N-type carriers in α-barium pentafluoroaluminate was studied in HSE06 + spin-orbit coupling, where its Seebeck coefficient S at T = 900 K and doping concentration 1e+18 cm⁻³ equals -545 μV K⁻¹, its Seebeck coefficient S at T = 900 K and doping concentration 1e+19 cm⁻³ equals -348 μV K⁻¹ and its Seebeck coefficient S at T = 900 K and doping concentration 1e+20 cm⁻³ equals -164 μV K⁻¹.
Within r2SCAN + spin-orbit coupling, holes in CuNbN2 in R-3m, no. 166 (remark: The undoped crystal's own electrons and holes change the coefficient by 10 μV/K or more up to 10¹⁸ per cm³ at 600 K and up to 10¹⁹ at 900 K, and the second set's often at heavier doping and lower temperature too. Those values hang on the gap, and on giving electrons and holes the same relaxation time. r2SCAN usually makes a gap too narrow. HSE06 gives these bands a gap of 1.12 eV) is found to have a Seebeck coefficient S at T = 900 K and doping concentration 1e+18 cm⁻³ of 4 μV K⁻¹, a Seebeck coefficient S at T = 900 K and doping concentration 1e+19 cm⁻³ of 214 μV K⁻¹, a Seebeck coefficient S at T = 900 K and doping concentration 1e+20 cm⁻³ of 264 μV K⁻¹ and a Seebeck coefficient S at T = 900 K and doping concentration 1e+21 cm⁻³ of 169 μV K⁻¹.
Within HSE06 + spin-orbit coupling, holes in Bi2S3 (bismuth sulfide) in C2/m, no. 12 is found to have a Seebeck coefficient S at T = 900 K and doping concentration 1e+18 cm⁻³ of -71 μV K⁻¹, a Seebeck coefficient S at T = 900 K and doping concentration 1e+19 cm⁻³ of 392 μV K⁻¹, a Seebeck coefficient S at T = 900 K and doping concentration 1e+20 cm⁻³ of 264 μV K⁻¹ and a Seebeck coefficient S at T = 900 K and doping concentration 1e+21 cm⁻³ of 108 μV K⁻¹.
Holes in Rb2NaHoF6 in I4/m, no. 87 was studied in r2SCAN + spin-orbit coupling (remark: The holes are so heavy that they may hop rather than move in bands, which the calculation assumes), where its Seebeck coefficient S at T = 900 K and doping concentration 1e+18 cm⁻³ equals 924 μV K⁻¹, its Seebeck coefficient S at T = 900 K and doping concentration 1e+19 cm⁻³ equals 726 μV K⁻¹, its Seebeck coefficient S at T = 900 K and doping concentration 1e+20 cm⁻³ equals 527 μV K⁻¹ and its Seebeck coefficient S at T = 900 K and doping concentration 1e+21 cm⁻³ equals 329 μV K⁻¹.
Within HSE06 + spin-orbit coupling, holes in ZnSe2O5 (zinc diselenite) in Pbcn, no. 60 is found to have a Seebeck coefficient S at T = 900 K and doping concentration 1e+18 cm⁻³ of 689 μV K⁻¹, a Seebeck coefficient S at T = 900 K and doping concentration 1e+19 cm⁻³ of 491 μV K⁻¹, a Seebeck coefficient S at T = 900 K and doping concentration 1e+20 cm⁻³ of 296 μV K⁻¹ and a Seebeck coefficient S at T = 900 K and doping concentration 1e+21 cm⁻³ of 118 μV K⁻¹.
Holes in AgIrS2 in P21/m, no. 11 was studied in r2SCAN + spin-orbit coupling (remark: The undoped crystal's own electrons and holes change the coefficient by 10 μV/K or more up to 10¹⁸ per cm³ at 900 K, and the second set's often at heavier doping and lower temperature too. Those values hang on the gap, and on giving electrons and holes the same relaxation time. r2SCAN usually makes a gap too narrow. HSE06 gives these bands a gap of 1.82 eV), where its Seebeck coefficient S at T = 900 K and doping concentration 1e+18 cm⁻³ equals 342 μV K⁻¹, its Seebeck coefficient S at T = 900 K and doping concentration 1e+19 cm⁻³ equals 557 μV K⁻¹, its Seebeck coefficient S at T = 900 K and doping concentration 1e+20 cm⁻³ equals 367 μV K⁻¹ and its Seebeck coefficient S at T = 900 K and doping concentration 1e+21 cm⁻³ equals 180 μV K⁻¹.
N-type carriers in ZnWN2 in P63mc, no. 186 was studied in HSE06 + spin-orbit coupling, where its Seebeck coefficient S at T = 900 K and doping concentration 1e+18 cm⁻³ equals -113 μV K⁻¹, its Seebeck coefficient S at T = 900 K and doping concentration 1e+19 cm⁻³ equals -252 μV K⁻¹, its Seebeck coefficient S at T = 900 K and doping concentration 1e+20 cm⁻³ equals -282 μV K⁻¹ and its Seebeck coefficient S at T = 900 K and doping concentration 1e+21 cm⁻³ equals -121 μV K⁻¹.
N-type carriers in CaTiO3 (calcium titanate) in Cmcm, no. 63 was studied in HSE06 + spin-orbit coupling, where its Seebeck coefficient S at T = 900 K and doping concentration 1e+18 cm⁻³ equals -744 μV K⁻¹, its Seebeck coefficient S at T = 900 K and doping concentration 1e+19 cm⁻³ equals -546 μV K⁻¹, its Seebeck coefficient S at T = 900 K and doping concentration 1e+20 cm⁻³ equals -350 μV K⁻¹ and its Seebeck coefficient S at T = 900 K and doping concentration 1e+21 cm⁻³ equals -171 μV K⁻¹.
Within r2SCAN + spin-orbit coupling, holes in CdGa4P4S in R3m, no. 160 is found to have a Seebeck coefficient S at T = 900 K and doping concentration 1e+18 cm⁻³ of 650 μV K⁻¹, a Seebeck coefficient S at T = 900 K and doping concentration 1e+19 cm⁻³ of 452 μV K⁻¹, a Seebeck coefficient S at T = 900 K and doping concentration 1e+20 cm⁻³ of 261 μV K⁻¹ and a Seebeck coefficient S at T = 900 K and doping concentration 1e+21 cm⁻³ of 114 μV K⁻¹.
N-type carriers in ordered GeSe0.5S0.5 in P21/m, no. 11 was studied in r2SCAN + spin-orbit coupling (remark: The undoped crystal's own electrons and holes change the coefficient by 10 μV/K or more up to 10¹⁸ per cm³ at 900 K, and the second set's often at heavier doping and lower temperature too. Those values hang on the gap, and on giving electrons and holes the same relaxation time. r2SCAN usually makes a gap too narrow. HSE06 gives these bands a gap of 1.52 eV), where its Seebeck coefficient S at T = 900 K and doping concentration 1e+18 cm⁻³ equals -702 μV K⁻¹, its Seebeck coefficient S at T = 900 K and doping concentration 1e+19 cm⁻³ equals -514 μV K⁻¹, its Seebeck coefficient S at T = 900 K and doping concentration 1e+20 cm⁻³ equals -318 μV K⁻¹ and its Seebeck coefficient S at T = 900 K and doping concentration 1e+21 cm⁻³ equals -133 μV K⁻¹.
Within r2SCAN + spin-orbit coupling, holes in ordered Ba3As0.5P1.5 in R3, no. 146 (remark: The undoped crystal's own electrons and holes change the coefficient by 10 μV/K or more up to 10¹⁸ per cm³ at 900 K, and the second set's often at heavier doping and lower temperature too. Those values hang on the gap, and on giving electrons and holes the same relaxation time. r2SCAN usually makes a gap too narrow. HSE06 gives these bands a gap of 1.43 eV) is found to have a Seebeck coefficient S at T = 900 K and doping concentration 1e+18 cm⁻³ of 449 μV K⁻¹, a Seebeck coefficient S at T = 900 K and doping concentration 1e+19 cm⁻³ of 610 μV K⁻¹, a Seebeck coefficient S at T = 900 K and doping concentration 1e+20 cm⁻³ of 416 μV K⁻¹ and a Seebeck coefficient S at T = 900 K and doping concentration 1e+21 cm⁻³ of 220 μV K⁻¹.
N-type carriers in orthorhombic lithium borohydride was studied in HSE06 + spin-orbit coupling, where its Seebeck coefficient S at T = 900 K and doping concentration 1e+18 cm⁻³ equals -831 μV K⁻¹, its Seebeck coefficient S at T = 900 K and doping concentration 1e+19 cm⁻³ equals -633 μV K⁻¹, its Seebeck coefficient S at T = 900 K and doping concentration 1e+20 cm⁻³ equals -434 μV K⁻¹ and its Seebeck coefficient S at T = 900 K and doping concentration 1e+21 cm⁻³ equals -238 μV K⁻¹.
Within r2SCAN + spin-orbit coupling, holes in CuAlBr4 (copper(I) tetrabromoaluminate) in P-42c, no. 112 (remark: The holes are so heavy that they may hop rather than move in bands, which the calculation assumes) is found to have a Seebeck coefficient S at T = 900 K and doping concentration 1e+18 cm⁻³ of 862 μV K⁻¹, a Seebeck coefficient S at T = 900 K and doping concentration 1e+19 cm⁻³ of 663 μV K⁻¹, a Seebeck coefficient S at T = 900 K and doping concentration 1e+20 cm⁻³ of 465 μV K⁻¹ and a Seebeck coefficient S at T = 900 K and doping concentration 1e+21 cm⁻³ of 269 μV K⁻¹.
Holes in AgAlS2 in P3m1 was studied in r2SCAN + spin-orbit coupling, where its Seebeck coefficient S at T = 900 K and doping concentration 1e+18 cm⁻³ equals 817 μV K⁻¹, its Seebeck coefficient S at T = 900 K and doping concentration 1e+19 cm⁻³ equals 618 μV K⁻¹, its Seebeck coefficient S at T = 900 K and doping concentration 1e+20 cm⁻³ equals 421 μV K⁻¹ and its Seebeck coefficient S at T = 900 K and doping concentration 1e+21 cm⁻³ equals 231 μV K⁻¹.
Electrons in Ba3Sc4O9 in R-3m was studied in r2SCAN + spin-orbit coupling, where its Seebeck coefficient S at T = 900 K and doping concentration 1e+18 cm⁻³ equals -779 μV K⁻¹, its Seebeck coefficient S at T = 900 K and doping concentration 1e+19 cm⁻³ equals -581 μV K⁻¹, its Seebeck coefficient S at T = 900 K and doping concentration 1e+20 cm⁻³ equals -382 μV K⁻¹ and its Seebeck coefficient S at T = 900 K and doping concentration 1e+21 cm⁻³ equals -183 μV K⁻¹.
Within HSE06 + spin-orbit coupling, holes in Ca2Mg2CuP3 in P63/mmc, no. 194 is found to have a Seebeck coefficient S at T = 900 K and doping concentration 1e+18 cm⁻³ of 597 μV K⁻¹, a Seebeck coefficient S at T = 900 K and doping concentration 1e+19 cm⁻³ of 409 μV K⁻¹, a Seebeck coefficient S at T = 900 K and doping concentration 1e+20 cm⁻³ of 212 μV K⁻¹ and a Seebeck coefficient S at T = 900 K and doping concentration 1e+21 cm⁻³ of 43 μV K⁻¹.
Holes in CsLi2(OH)3 in P21/m, no. 11 was studied in r2SCAN + spin-orbit coupling (remark: The holes are so heavy that they may hop rather than move in bands, which the calculation assumes), where its Seebeck coefficient S at T = 900 K and doping concentration 1e+18 cm⁻³ equals 892 μV K⁻¹, its Seebeck coefficient S at T = 900 K and doping concentration 1e+19 cm⁻³ equals 694 μV K⁻¹, its Seebeck coefficient S at T = 900 K and doping concentration 1e+20 cm⁻³ equals 495 μV K⁻¹ and its Seebeck coefficient S at T = 900 K and doping concentration 1e+21 cm⁻³ equals 297 μV K⁻¹.
Within HSE06 + spin-orbit coupling, holes in AgInSeS in I212121, no. 24 is found to have a Seebeck coefficient S at T = 900 K and doping concentration 1e+18 cm⁻³ of 704 μV K⁻¹, a Seebeck coefficient S at T = 900 K and doping concentration 1e+19 cm⁻³ of 509 μV K⁻¹, a Seebeck coefficient S at T = 900 K and doping concentration 1e+20 cm⁻³ of 317 μV K⁻¹ and a Seebeck coefficient S at T = 900 K and doping concentration 1e+21 cm⁻³ of 154 μV K⁻¹.
Within HSE06 + spin-orbit coupling, n-type carriers in soluble anhydrite (calcium sulfate) in P6222, no. 180 is found to have a Seebeck coefficient S at T = 900 K and doping concentration 1e+18 cm⁻³ of -578 μV K⁻¹, a Seebeck coefficient S at T = 900 K and doping concentration 1e+19 cm⁻³ of -380 μV K⁻¹, a Seebeck coefficient S at T = 900 K and doping concentration 1e+20 cm⁻³ of -192 μV K⁻¹ and a Seebeck coefficient S at T = 900 K and doping concentration 1e+21 cm⁻³ of -63 μV K⁻¹.
Within r2SCAN + spin-orbit coupling, n-type carriers in zinc-blende aluminum arsenide in F-43m, no. 216 is found to have a Seebeck coefficient S at T = 900 K and doping concentration 1e+18 cm⁻³ of -608 μV K⁻¹, a Seebeck coefficient S at T = 900 K and doping concentration 1e+19 cm⁻³ of -410 μV K⁻¹, a Seebeck coefficient S at T = 900 K and doping concentration 1e+20 cm⁻³ of -221 μV K⁻¹ and a Seebeck coefficient S at T = 900 K and doping concentration 1e+21 cm⁻³ of -85 μV K⁻¹.
Within HSE06 + spin-orbit coupling, n-type carriers in beta-copper(I) thiocyanate in P63mc, no. 186 is found to have a Seebeck coefficient S at T = 900 K and doping concentration 1e+18 cm⁻³ of -759 μV K⁻¹, a Seebeck coefficient S at T = 900 K and doping concentration 1e+19 cm⁻³ of -561 μV K⁻¹, a Seebeck coefficient S at T = 900 K and doping concentration 1e+20 cm⁻³ of -363 μV K⁻¹ and a Seebeck coefficient S at T = 900 K and doping concentration 1e+21 cm⁻³ of -169 μV K⁻¹.
Within HSE06 + spin-orbit coupling, holes in Ba3Ag2S4 in C2/m is found to have a Seebeck coefficient S at T = 900 K and doping concentration 1e+18 cm⁻³ of 754 μV K⁻¹, a Seebeck coefficient S at T = 900 K and doping concentration 1e+19 cm⁻³ of 556 μV K⁻¹, a Seebeck coefficient S at T = 900 K and doping concentration 1e+20 cm⁻³ of 360 μV K⁻¹ and a Seebeck coefficient S at T = 900 K and doping concentration 1e+21 cm⁻³ of 177 μV K⁻¹.
Within HSE06 + spin-orbit coupling, holes in CaGa2O4 in Ama2 is found to have a Seebeck coefficient S at T = 900 K and doping concentration 1e+18 cm⁻³ of 710 μV K⁻¹, a Seebeck coefficient S at T = 900 K and doping concentration 1e+19 cm⁻³ of 512 μV K⁻¹, a Seebeck coefficient S at T = 900 K and doping concentration 1e+20 cm⁻³ of 316 μV K⁻¹ and a Seebeck coefficient S at T = 900 K and doping concentration 1e+21 cm⁻³ of 141 μV K⁻¹.
Within r2SCAN + spin-orbit coupling, holes in beta-GaO(OH) in Pmn21 is found to have a Seebeck coefficient S at T = 900 K and doping concentration 1e+18 cm⁻³ of 882 μV K⁻¹, a Seebeck coefficient S at T = 900 K and doping concentration 1e+19 cm⁻³ of 684 μV K⁻¹, a Seebeck coefficient S at T = 900 K and doping concentration 1e+20 cm⁻³ of 486 μV K⁻¹ and a Seebeck coefficient S at T = 900 K and doping concentration 1e+21 cm⁻³ of 293 μV K⁻¹.
Within HSE06 + spin-orbit coupling, electrons in Ag2In2TeSe3 in C2 is found to have a Seebeck coefficient S at T = 900 K and doping concentration 1e+18 cm⁻³ of -346 μV K⁻¹ and a Seebeck coefficient S at T = 900 K and doping concentration 1e+19 cm⁻³ of -170 μV K⁻¹.
Within HSE06 + spin-orbit coupling, n-type carriers in (NH4)2SrFe(CN)6 in P21/c, no. 14 (remark: The electrons are so heavy that they may hop rather than move in bands, which the calculation assumes) is found to have a Seebeck coefficient S at T = 900 K and doping concentration 1e+18 cm⁻³ of -786 μV K⁻¹, a Seebeck coefficient S at T = 900 K and doping concentration 1e+19 cm⁻³ of -588 μV K⁻¹, a Seebeck coefficient S at T = 900 K and doping concentration 1e+20 cm⁻³ of -389 μV K⁻¹ and a Seebeck coefficient S at T = 900 K and doping concentration 1e+21 cm⁻³ of -191 μV K⁻¹.
Within r2SCAN + spin-orbit coupling, holes in Ga5As2PS3 in Pmm2, no. 25 is found to have a Seebeck coefficient S at T = 900 K and doping concentration 1e+18 cm⁻³ of 676 μV K⁻¹, a Seebeck coefficient S at T = 900 K and doping concentration 1e+19 cm⁻³ of 478 μV K⁻¹, a Seebeck coefficient S at T = 900 K and doping concentration 1e+20 cm⁻³ of 284 μV K⁻¹ and a Seebeck coefficient S at T = 900 K and doping concentration 1e+21 cm⁻³ of 110 μV K⁻¹.
Within r2SCAN + spin-orbit coupling, holes in InSbS in C2/m, no. 12 (remark: The undoped crystal's own electrons and holes change the coefficient by 10 μV/K or more up to 10¹⁸ per cm³ at 900 K, and the second set's often at heavier doping and lower temperature too. Those values hang on the gap, and on giving electrons and holes the same relaxation time. r2SCAN usually makes a gap too narrow. HSE06 gives these bands a gap of 1.34 eV) is found to have a Seebeck coefficient S at T = 900 K and doping concentration 1e+18 cm⁻³ of 619 μV K⁻¹, a Seebeck coefficient S at T = 900 K and doping concentration 1e+19 cm⁻³ of 434 μV K⁻¹, a Seebeck coefficient S at T = 900 K and doping concentration 1e+20 cm⁻³ of 242 μV K⁻¹ and a Seebeck coefficient S at T = 900 K and doping concentration 1e+21 cm⁻³ of 91 μV K⁻¹.
Electrons in AgC6F5 in Cmcm was studied in HSE06 + spin-orbit coupling, where its Seebeck coefficient S at T = 900 K and doping concentration 1e+18 cm⁻³ equals -782 μV K⁻¹, its Seebeck coefficient S at T = 900 K and doping concentration 1e+19 cm⁻³ equals -584 μV K⁻¹, its Seebeck coefficient S at T = 900 K and doping concentration 1e+20 cm⁻³ equals -385 μV K⁻¹ and its Seebeck coefficient S at T = 900 K and doping concentration 1e+21 cm⁻³ equals -185 μV K⁻¹.
N-type carriers in TlTbSe2 in R-3m, no. 166 was studied in HSE06, where its Seebeck coefficient S at T = 900 K and doping concentration 1e+18 cm⁻³ equals -761 μV K⁻¹, its Seebeck coefficient S at T = 900 K and doping concentration 1e+19 cm⁻³ equals -563 μV K⁻¹, its Seebeck coefficient S at T = 900 K and doping concentration 1e+20 cm⁻³ equals -365 μV K⁻¹ and its Seebeck coefficient S at T = 900 K and doping concentration 1e+21 cm⁻³ equals -177 μV K⁻¹.
N-type carriers in Ba6SrZr(BO3)6 in R-3, no. 148 was studied in HSE06 + spin-orbit coupling (remark: The electrons are so heavy that they may hop rather than move in bands, which the calculation assumes), where its Seebeck coefficient S at T = 900 K and doping concentration 1e+18 cm⁻³ equals -813 μV K⁻¹, its Seebeck coefficient S at T = 900 K and doping concentration 1e+19 cm⁻³ equals -615 μV K⁻¹, its Seebeck coefficient S at T = 900 K and doping concentration 1e+20 cm⁻³ equals -416 μV K⁻¹ and its Seebeck coefficient S at T = 900 K and doping concentration 1e+21 cm⁻³ equals -214 μV K⁻¹.
N-type carriers in Ag2HgGeTe2Se2 in Fmm2, no. 42 was studied in r2SCAN + spin-orbit coupling (remark: The undoped crystal's own electrons and holes change the coefficient by 10 μV/K or more up to 10¹⁹ per cm³ at 300 K, up to 10¹⁹ at 600 K and up to 10²⁰ at 900 K, and the second set's often at heavier doping and lower temperature too. Those values hang on the overlap, and on giving electrons and holes the same relaxation time. r2SCAN can close a real gap. HSE06 gives these bands a gap of 0.20 eV), where its Seebeck coefficient S at T = 900 K and doping concentration 1e+18 cm⁻³ equals -50 μV K⁻¹, its Seebeck coefficient S at T = 900 K and doping concentration 1e+19 cm⁻³ equals -65 μV K⁻¹ and its Seebeck coefficient S at T = 900 K and doping concentration 1e+20 cm⁻³ equals -118 μV K⁻¹.